Simulation summary

Compound	System	Method	Remark	Electric quadrupole interaction constant C_Q(⁶⁷Zn) [MHz]
amorphous oxide of Ga and Zn in the atomic ratio 1:5	Zn atom (bonded to 4 O; 2.96 Å from the defect) at an O vacancy (charge +2; the missing O was bonded to 2 Ga and 1 Zn; nearest metals Zn at 2.3 Å, Ga at 2.9 Å, Ga at 2.9 Å, Zn at 3.0 Å and Zn at 3.2 Å)	HSE06 on r2SCAN geometries	such values missed their lab check; a learned potential made the glass; includes a lasting rearrangement of the glass	49.3